First-principles data

crystal & case & functional & remark & E_seg relative to a substitutional site in bulk Mo (negative if bound) [eV] \\
\hline
lithium at the Σ5 (210)[001] symmetric tilt grain boundary in bcc molybdenum & Mo substitutional site, 0.3 Å off the boundary plane, 1 solute/0.89 nm² & r²SCAN & this method missed its lab check & -0.56 \\